DFT results

## Ag6Zn5Sn [P2/m]
r²SCAN results
hyperbolic spectral bandwidth Δ(ħω): 0.00 eV
mean imaginary part of the interband dielectric function from 800 to 2500 nm: 46

## MnNiCu2 [P4/mmm]
r²SCAN results
hyperbolic spectral bandwidth Δ(ħω): 0.00 eV
mean imaginary part of the interband dielectric function from 800 to 2500 nm: 26

## PtRhTe2 [R3m]
r²SCAN+rVV10 results
hyperbolic spectral bandwidth Δ(ħω): 0.00 eV
mean imaginary part of the interband dielectric function from 800 to 2500 nm: 32

## ScPdIn [P-62m]
r²SCAN results
hyperbolic spectral bandwidth Δ(ħω): 0.00 eV
mean imaginary part of the interband dielectric function from 800 to 2500 nm: 29